DFT-PBE gives Nb2AlC MAX phase [P63/mmc] (-1.5% biaxial strain in the (0001) plane) a strain normal to the (0001) plane of 1.200 %.
DFT-PBEsol gives R8 Si (biaxially strained by -0.5% in the (0001) plane) a strain normal to the (0001) plane of 0.316 %.
DFT-PBE predicts that LaYAlGaO6 [R3] (biaxially strained by +1.5% in the (0001) plane) has a strain normal to the (0001) plane of -0.839 %.
DFT-PBEsol gives O3-type NaCrS2 (biaxially strained by -1% in the (0001) plane) a strain normal to the (0001) plane of 0.796 %.
DFT-PBE gives hcp Cd [P63/mmc] (+2% biaxial strain in the (0001) plane) a strain normal to the (0001) plane of -2.313 %.
rev-vdW-DF2 predicts that PtMoTe4 [P-6m2] (biaxially strained by -2% in the (0001) plane) has a strain normal to the (0001) plane of 2.624 %.
PBE+D3(BJ) predicts that PtTe [R-3m] (biaxially strained by -1% in the (0001) plane) has a strain normal to the (0001) plane of 1.315 %.
PBE+D3(BJ) gives YMoSe3 [P3m1] (biaxially strained by +2.4% in the (0001) plane) a strain normal to the (0001) plane of -2.246 %.
DFT-PBEsol gives Nb2CN [P3m1] (+1.5% biaxial strain in the (0001) plane) a strain normal to the (0001) plane of -2.364 %.
DFT-PBE gives Al2AsSb [R3m] (+1.6% biaxial strain in the (0001) plane) a strain normal to the (0001) plane of -0.776 %.
DFT (LDA) gives SnHf3O8 [P3m1] (+0.5% biaxial strain in the (0001) plane) a strain normal to the (0001) plane of -0.694 %.
DFT-PBEsol gives hcp Ag [P63/mmc] (+3% biaxial strain in the (0001) plane) a strain normal to the (0001) plane of -2.292 %.
DFT-r2SCAN gives WNbCSi [R3m] (biaxially strained by +1.2% in the (0001) plane) a strain normal to the (0001) plane of -1.630 %.
DFT-PBEsol predicts that MgZnO2 [P3m1] (+2% biaxial strain in the (0001) plane) has a strain normal to the (0001) plane of -2.654 %.
DFT-PBE gives LaFe3Si2 [P6/mmm] (biaxially strained by +1.2% in the (0001) plane) a strain normal to the (0001) plane of -1.013 %.
DFT-PBEsol predicts that Sc4IrPtGa2 [R-3m] (biaxially strained by -1.6% in the (0001) plane) has a strain normal to the (0001) plane of 1.383 %.
DFT-PBEsol gives MgNiTi2O6 [R3] (biaxially strained by +2% in the (0001) plane) a strain normal to the (0001) plane of -1.638 %.
PBE+D3(BJ) gives WMoSe2Te2 [P-6m2] (biaxially strained by +1.2% in the (0001) plane) a strain normal to the (0001) plane of -0.496 %.
r2SCAN+rVV10 gives hexagonal Ge2Bi2Te5 [P-3m1] (-1% biaxial strain in the (0001) plane) a strain normal to the (0001) plane of 0.984 %.
DFT-PBEsol predicts that InGaP2 [P3m1] (biaxially strained by +1.6% in the (0001) plane) has a strain normal to the (0001) plane of -0.726 %.
DFT-PBE gives NaLiNb2O6 [R3] (biaxially strained by +0.5% in the (0001) plane) a strain normal to the (0001) plane of -0.255 %.
DFT-PBE gives ScBiAl2O6 [R3] (biaxially strained by +3% in the (0001) plane) a strain normal to the (0001) plane of -1.643 %.
DFT-PBE gives NiAgAl2 [R3m] (biaxially strained by -1.5% in the (0001) plane) a strain normal to the (0001) plane of 0.977 %.